orthorhombic Sr2LaFe2O7 (strontium lanthanum iron oxide) [Cmme, No. 67] / r2SCAN / formation enthalpy: -2.63 eV atom⁻¹
orthorhombic LiGaS2 / r2SCAN / formation enthalpy: -1.19 eV atom⁻¹
monoclinic Cu11Mn13O32 (copper manganese oxide) [C2/m, No. 12] / Boltzmann equation in r²SCAN+U / coherence fraction κC/κL at 300 K (r2SCAN+U, BTE): 15.00 % / r2SCAN+U BTE mode-averaged phonon linewidth normalized by frequency at 300 K: 2.10 %
SrPr3Ir2Ge6 [P6/mmm] / r²SCAN, with independent particles / k_film(193 nm): 2.15 / Re(ñ) of the film at 193 nm: 1.58 / absorber thickness for OD = 3 at λ = 193 nm: 50 nm